- trigonal AlSiCN [P3m1]: r2SCAN meta-GGA avg. on-site spring constant k of Al 324 N/m, avg. on-site spring constant k of Si 443 N/m, avg. on-site spring constant k of C 395 N/m, avg. on-site spring constant k of N 359 N/m